{"formula": "monoclinic (P21/c) ZrO2 with Be on 6.25% of the cation sites and compensating vacancies on 3.12% of the O sites", "case": "stress-free, one quasi-random Zr30Be2O62 cell", "xc": "HSE06 on r2SCAN+rVV10 geometries", "remark": "not checked against measurements", "highest filled level relative to the polar Pca21 phase's (aligned at the anions) [eV]": 0.04, "lowest empty level relative to the polar Pca21 phase's (aligned at the anions) [eV]": 0.14}
{"formula": "monoclinic (P21/c) Hf0.5Zr0.5O2 with Ti on 18.8% of the cation sites", "case": "stress-free, one quasi-random Hf13Zr13Ti6O64 cell", "xc": "HSE06 on r2SCAN+rVV10 geometries", "remark": "not checked against measurements", "highest filled level relative to the polar Pca21 phase's (aligned at the anions) [eV]": 0.05, "lowest empty level relative to the polar Pca21 phase's (aligned at the anions) [eV]": 0.20}
{"formula": "antipolar orthorhombic (Pbca) Hf₀.₅Zr₀.₅O₂ doped with 6.25 cat.% Sb, charge-compensated by oxygen vacancies on 1.56% of the O sites", "case": "relaxed lattice parameters and positions (zero stress), one Hf₁₅Zr₁₅Sb₂O₆₃ SQS, no configurational averaging", "xc": "HSE06 on r2SCAN+rVV10 geometries", "remark": "not checked against measurements", "highest filled level relative to the polar Pca21 phase's (aligned at the anions) [eV]": 0.04, "lowest empty level relative to the polar Pca21 phase's (aligned at the anions) [eV]": -0.08}
{"formula": "antipolar orthorhombic (Pbca) HfO₂ doped with 3.12 cat.% Sr, charge-compensated by oxygen vacancies on 1.56% of the O sites", "case": "relaxed lattice parameters and positions (zero stress), one Hf₃₁SrO₆₃ SQS, no configurational averaging", "xc": "HSE06 on r2SCAN+rVV10 geometries", "remark": "not checked against measurements", "highest filled level relative to the polar Pca21 phase's (aligned at the anions) [eV]": -0.08, "lowest empty level relative to the polar Pca21 phase's (aligned at the anions) [eV]": 0.55}
{"formula": "antipolar orthorhombic (Pbca) HfO₂ doped with 6.25 cat.% Ba, charge-compensated by oxygen vacancies on 3.12% of the O sites", "case": "relaxed lattice parameters and positions (zero stress), one Hf₃₀Ba₂O₆₂ SQS, no configurational averaging", "xc": "HSE06 on r2SCAN+rVV10 geometries", "remark": "not checked against measurements", "highest filled level relative to the polar Pca21 phase's (aligned at the anions) [eV]": -0.10, "lowest empty level relative to the polar Pca21 phase's (aligned at the anions) [eV]": 0.21}
{"formula": "antipolar orthorhombic Hf₀.₅Zr₀.₅O₂ (space group Pbca) in which yttrium and gadolinium substitute for 3.12% and 3.12% of the cations, respectively, and 1.56% of the oxygen sites are left empty to compensate", "case": "relaxed lattice parameters and positions (zero stress), one Hf₁₅Zr₁₅YGdO₆₃ SQS, no configurational averaging", "xc": "HSE06 on r2SCAN+rVV10 geometries", "remark": "not checked against measurements; 4f levels left out", "highest filled level relative to the polar Pca21 phase's (aligned at the anions) [eV]": -0.09, "lowest empty level relative to the polar Pca21 phase's (aligned at the anions) [eV]": 0.06}
{"formula": "Lu,Nb co-doped antipolar orthorhombic Pbca ZrO₂ with 12.5% Lu and 12.5% Nb on the cation sites", "case": "relaxed lattice parameters and positions (zero stress), one Zr₂₄Lu₄Nb₄O₆₄ SQS, no configurational averaging", "xc": "HSE06 on r2SCAN+rVV10 geometries", "remark": "not checked against measurements", "highest filled level relative to the polar Pca21 phase's (aligned at the anions) [eV]": -0.07, "lowest empty level relative to the polar Pca21 phase's (aligned at the anions) [eV]": -0.15}
{"formula": "m-phase ZrO₂ (P21/c), uncompensated V_O site fraction 3.12%", "case": "Zr₃₂O₆₂ periodic cell, no epitaxial constraint, relaxed lattice", "xc": "HSE06 on r2SCAN+rVV10 geometries", "remark": "not checked against measurements", "highest filled level relative to the polar Pca21 phase's (aligned at the anions) [eV]": 0.59, "lowest empty level relative to the polar Pca21 phase's (aligned at the anions) [eV]": -0.11}
{"formula": "P42/nmc tetragonal Hf₀.₅Zr₀.₅O₂, Lu on 12.5% of cation sites, compensating O vacancies on 3.12% of O sites", "case": "relaxed lattice parameters and positions (zero stress), one Hf₁₄Zr₁₄Lu₄O₆₂ SQS, no configurational averaging", "xc": "HSE06 on r2SCAN+rVV10 geometries", "remark": "not checked against measurements", "highest filled level relative to the polar Pca21 phase's (aligned at the anions) [eV]": -0.04, "lowest empty level relative to the polar Pca21 phase's (aligned at the anions) [eV]": 0.24}
{"formula": "antipolar orthorhombic (Pbca) Hf₀.₅Zr₀.₅O₂ doped with 6.25 cat.% Y, charge-compensated by oxygen vacancies on 1.56% of the O sites", "case": "relaxed lattice parameters and positions (zero stress), one Hf₁₅Zr₁₅Y₂O₆₃ SQS, no configurational averaging", "xc": "HSE06 on r2SCAN+rVV10 geometries", "remark": "not checked against measurements", "highest filled level relative to the polar Pca21 phase's (aligned at the anions) [eV]": -0.09, "lowest empty level relative to the polar Pca21 phase's (aligned at the anions) [eV]": 0.04}
{"formula": "O-deficient, Mn-doped monoclinic ZrO₂ (P21/c), 6.25% of cation sites holding Mn and 3.12% of O sites empty for charge neutrality", "case": "relaxed lattice parameters and positions (zero stress), one Zr₃₀Mn₂O₆₂ SQS, no configurational averaging", "xc": "HSE06 on r2SCAN+rVV10 geometries", "remark": "not checked against measurements", "highest filled level relative to the polar Pca21 phase's (aligned at the anions) [eV]": -0.07, "lowest empty level relative to the polar Pca21 phase's (aligned at the anions) [eV]": 0.17}